First-principles data

## TiRhPtAu (space group I-4m2), (100) surface, 9.9 Å film
PET-MAD-S 1.6 (machine-learned potential) results
γ$_{surf}$: 2.1 J m⁻²

## InSn$_{3}$ (space group P$\bar{6}$m2), (11$\bar{2}$0) slab, 9.9 Å film
MS1 results
calculated bandgap: 0.0 eV

## CdP$_{2}$ (cadmium diphosphide) (space group Pna2$_{1}$), Ti atom occupying a Cd lattice site, 1 in 8
MACE-MPA-0 (machine-learned potential) results
substitutional energy: 0.1 eV

## GeSi$_{9}$C$_{2}$ (space group Pmm2), P atom occupying a Si lattice site (site 2 of 9), 1 in 36
MACE-MPA-0 (machine-learned potential) results
remark: doubtful: it relaxed to a cell whose proportions differ from the given one's by over 8%
substitutional energy: -0.6 eV

## RbMgBi (space group P4/nmm), (100) slab, 9.9 Å film
SevenNet-0 (machine-learned potential) results
γ$_{surf}$: 0.3 J m⁻²

## LaCuIn$_{2}$, film with its surfaces parallel to the (001) planes, about 11 Å thick (on the ordered crystal's own axes), with Ga for the outermost In
r2SCAN meta-GGA results
N(E) within ~0.2 eV of E$_{F}$: 0.663 states/eV per atom

## GeS$_{2}$ (germanium disulfide) (space group I$\bar{4}$2d), Nb atom occupying a Ge lattice site, 1 in 10
DD-r²SCANH results
remark: doubtful
calculated maximum gap around the Fermi energy: 2.284 eV
experimental value: undoped GeS2 (amorphous): optical gap = 3.2 eV (298 K, approximate)

## CsRbCd2P2 (space group P-3m1), neutral Cd-on-P antisite, 24-atom cell, from the pure elements
mBEEF results
remark: doubtful: it includes the strain energy of another functional's geometry
formation energy: 2.1 eV

## CaMgYZn (space group F$\bar{4}$3m), (110) slab, 7.8 Å film
DFT-LDA results
work function: 3.5 eV

## Nb$_{4}$RhPt$_{3}$ (space group P4/mmm), Zr atom occupying a Nb lattice site (next to 4 Nb and 8 Pt), 1 in 16
DFT (PBEsol) results
N(E) within ~0.4 eV of E$_{F}$: 0.692 states/eV per atom

## TaRhCu$_{4}$ (space group F$\bar{4}$3m), Pt atom occupying a Rh lattice site, 1 in 4
HSE06 hybrid DFT results
N(E) within ~0.4 eV of E$_{F}$: 0.287 states/eV per atom

## CaHgO$_{2}$ (space group R$\bar{3}$m), (11$\bar{2}$0) slab, 7.1 Å film
HSE06 hybrid DFT results
E$_{vac}$ − E$_{VBM}$: 5.9 eV

## BaSc$_{4}$Al$_{5}$ (space group P4/mmm), (101) slab, 13.6 Å film
HSE03 results
calculated bandgap: 0.0 eV

## YbCdGe (space group P31m)
SG4 results
N(E) within ~0.4 eV of E$_{F}$: 0.167 states/eV per atom

## Ca$_{3}$InGa (space group Cmcm), (001) slab, 10.5 Å film
r2SCAN meta-GGA results
average nearest-neighbor distance: 3.159 Å
distance between the top and bottom atomic planes of the slab: 8.253 Å
minimum nearest-neighbour distance: 3.083 Å

## Cu$_{5}$Al$_{11}$ (space group P4mm)
DFT (PBEsol) results
compression modulus: 104 GPa